{"compound": "Ti4NbS8", "space_group": "R-3m", "method": "r2SCAN", "magnetisation [T]": 0.022, "spin polarisation at Fermi level [%]": 33}
{"compound": "monoclinic NaLi2Mg2SbO6", "space_group": "C2/m", "method": "r2SCAN", "volume [Å³/atom]": 10.1}
{"compound": "monoclinic C12H12N2O2S2", "space_group": "P21/c", "method": "r2SCAN+rVV10 shifted to the HSE06 gap", "refractive index at 589 nm (at 16° from a)": 1.75, "refractive index at 589 nm (along b)": 2.04, "refractive index at 589 nm (at 18° from c)": 2.15}
{"compound": "C4H7N2O3PZn", "space_group": "P212121", "method": "r2SCAN+rVV10", "energy above hull [meV/atom]": 167, "cohesive energy [eV/atom]": 4.56, "density [g/cm³]": 2.14}
{"compound": "BaCa2V2O8", "space_group": "R-3m", "method": "r2SCAN", "mean electron effective mass [m_e]": 3.00}
{"compound": "tetragonal intermetallic PaIrPd2", "space_group": "P4/mmm", "method": "r2SCAN", "colour CIELAB (L*)": 77, "colour CIELAB (a*)": 0.00, "colour CIELAB (b*)": 3, "colour CIELAB (C*)": 3}
{"compound": "tetragonal intermetallic NbVW4", "space_group": "P4/mmm", "method": "r2SCAN", "remark": "metallic, and in good metals electrons carry most of the heat", "bulk over shear modulus": 2.29, "longitudinal sound speed [km/s]": 5.29, "transverse sound speed [km/s]": 2.78, "mean sound speed [km/s]": 3.11, "Debye temperature [K]": 369, "minimum lattice thermal conductivity [W/(m K)]": 0.96}
{"compound": "rhombohedral Ta4MoOSe9", "space_group": "R3m", "method": "r2SCAN+rVV10", "volume [Å³/atom]": 20.7}